Q: What does r2SCAN+rVV10 give for polar o-Hf0.5Zr0.5O2 with 6.25% of the cations replaced by Ba and 3.12% of the O sites left vacant as compensation ((111) film under 0% biaxial strain, one quasirandom Hf15Zr15Ba2O62 supercell, lowest of the unconstrained polarization-reversal paths found, 32 f.u. reversed)?
A: The transition-state volume per cation is 34.00 Å3 and the calculated band-gap energy (at the transition state) is 4.33 eV.